Simulation summary

W5Mo (P4/mmm) was studied in r2SCAN, where its average volume per atom equals 16 A^3/atom.

Within r2SCAN-L, HfFeNiSi2 (I-4m2) is found to have an average volume per atom of 13 A^3/atom.

Cs2Sc2Bi2S (I4/mmm) was studied in r2SCAN, where its E_form equals -1.2 eV per atom.

XeBr2 (I4/mmm) was studied in r2SCANh, where its calculated band-gap energy equals 3.2 eV.

Pt7V (Fm-3m) was studied in PET-OMat-S (machine-learned potential), where its polycrystalline shear modulus in the Voigt-Reuss-Hill approximation equals 66.77 GPa, its VRH-averaged elastic modulus E equals 183.0 GPa, its stiffness matrix element C11 equals 293.3 GPa, its stiffness matrix element C12 equals 206.7 GPa, its stiffness matrix element C44 equals 89.25 GPa and its Hill-averaged Poisson ratio equals 0.370.

Within PBE0-1/3, C4H5IN2O (P-1) is found to have a calculated direct gap Eg,dir of 6.261 eV.

Within TM, Al3Mo (P6_3/mmc) is found to have a density of electronic states g(E) within roughly 0.2 eV on either side of the Fermi level of 0.704 states/eV per atom.

Au9NiAg2 (C2/m) was studied in EAM (force field), where its B0 equals 160 GPa.

PbSn2S3 (I4/mmm) was studied in HSE06, where its calculated band-gap energy equals 0.2 eV.

RhPt4CrP (P4/mmm) was studied in PET-OMat-S (machine-learned potential), where its E_form equals -0.3 eV per atom.

Within r2SCAN, CuBa2O3 (Immm) is found to have a longest O bond length in the first coordination shell of 2.058 Å.

ScCo2C (P6222) (at 2.5 GPa) was studied in r2SCAN, where its average volume per atom equals 11 A^3/atom.